Computed values

We ran r²SCAN on V4Co3Pd3 (Pm) and found that its density of states within about 0.4 eV of the Fermi energy is 0.944 states/eV per atom, its spin polarization ratio near the Fermi energy is -3.10 % and its largest local spin magnetic moment μ_spin is 1.420 μ_B.
We ran r²SCAN on a B2PAs(110) slab (I-42d) (9.8 Å film) and found that its E_vac − E_VBM is 5.59 eV.
We ran GGA-PBEsol on the Se_{Sb} defect in Sr2SbBr (R-3m) (1 in 7) (remark: doubtful) and found that its ΔE_sub is -1.61 eV.
When the (100) surface of Ca2CdSb2 (Pnma) (10.7 Å film) is calculated with GGA-PBEsol, the surface energy per unit area is 0.46 J/m².
We ran N12 on a Ti2BN(100) slab (Cmcm) (7.8 Å film) and found that its work function Φ is 3.41 eV.
When the Si_{Sn} defect in SnGe5 (P2_1/m) (1 in 8) is calculated with r2SCAN+SOC (remark: doubtful: it includes the strain energy of another functional's geometry), the ΔE_sub is -0.10 eV.
When ScPoBr (Pmmn) is calculated with HSE06+D3(BJ), the computed largest Eg near the Fermi energy is 0.783 eV and the computed E_LUMO − E_HOMO is 0.783 eV.
When As substituting for Te (site 1 of 2) in BaCu2Te2 (Pnma) (1 in 16) is calculated with HSE, the computed largest Eg near the Fermi energy is 1.131 eV and the computed E_LUMO − E_HOMO is 0.000 eV.